C54 Ge2Ti (space group Fddd), (311) surface, slab: large | BEEF-vdW, on RPBE's structures | energy of adsorption Ead of hydrogen at the BEEF-vdW level: 0.05 eV | energy of adsorption Ead of nitrogen at the BEEF-vdW level: -0.71 eV | BEEF-vdW adsorption energy difference (H minus N): 0.76 eV